Calculated properties

Compound	Space group	Theory	Result	measured
Zr2Te3	R-3	r2SCAN+rVV10	ρ 6.62 g/cm3; energy relative to the most stable decomposition products 2 meV/atom; cohesion energy 4.97 eV atom⁻¹; DOS(E<sub>F</sub>) 0.43 per eV per atom	-
Mn<sub>4</sub>Fe	#198	r2SCAN meta-GGA	ρ 6.77 g/cm3; energy relative to the most stable decomposition products 51 meV/atom; cohesion energy 3.47 eV atom⁻¹; DOS(E<sub>F</sub>) 0.18 per eV per atom	-
Lu<sub>2</sub>Cu<sub>6</sub>ScIn<sub>3</sub>O<sub>12</sub>	#162	r2SCAN+U	ρ 6.58 g/cm3; energy relative to the most stable decomposition products 17 meV/atom	-
Ti<sub>10</sub>O<sub>13</sub>N<sub>3</sub>	#63	r2SCAN meta-GGA	ρ 4.18 g/cm3; energy relative to the most stable decomposition products 48 meV/atom; cohesion energy 6.71 eV atom⁻¹; DOS(E<sub>F</sub>) 0.24 per eV per atom	-
Li<sub>6</sub>ScGaN<sub>4</sub>	#199	r2SCAN meta-GGA	ρ 3.02 g/cm3; energy relative to the most stable decomposition products 2 meV/atom; cohesion energy 3.82 eV atom⁻¹	-
Y<sub>2</sub>Ag<sub>7</sub>O<sub>2</sub>Br<sub>7</sub>Cl<sub>2</sub>	#139	r2SCAN meta-GGA	ρ 5.92 g/cm3; energy relative to the most stable decomposition products 31 meV/atom; cohesion energy 3.62 eV atom⁻¹	-
Zn<sub>2</sub>AuInTe<sub>4</sub>	#82	r2SCAN+rVV10	ρ 6.52 g/cm3; energy relative to the most stable decomposition products 33 meV/atom; cohesion energy 2.84 eV atom⁻¹	-
rock-salt ScAs	Fm-3m	r2SCAN meta-GGA	ρ 4.85 g/cm3; cohesion energy 5.04 eV atom⁻¹; DOS(E<sub>F</sub>) 0.107 per eV per atom	cohesive energy 945 kJ/mol (heats of formation)
Ba<sub>2</sub>Nb<sub>5</sub>O<sub>9</sub>	#123	r2SCAN meta-GGA	ρ 6.86 g/cm3; energy relative to the most stable decomposition products -11 meV/atom; cohesion energy 6.68 eV atom⁻¹; DOS(E<sub>F</sub>) 0.14 per eV per atom	-
stannite copper zinc germanium sulfide	#121	r2SCAN meta-GGA	ρ 4.41 g/cm3; energy relative to the most stable decomposition products -1 meV/atom; cohesion energy 3.68 eV atom⁻¹	density 4.354 g/cm³ (stannite, 300 K, X-ray)
Cu<sub>4</sub>SiS<sub>5</sub>	#82	r2SCAN meta-GGA	ρ 4.22 g/cm3; energy relative to the most stable decomposition products 0 meV/atom; cohesion energy 3.99 eV atom⁻¹; DOS(E<sub>F</sub>) 0.61 per eV per atom	-
TaV<sub>2</sub>Si<sub>6</sub>	#21	revTPSS	ρ 6.36 g/cm3; DOS(E<sub>F</sub>) 0.53 per eV per atom	-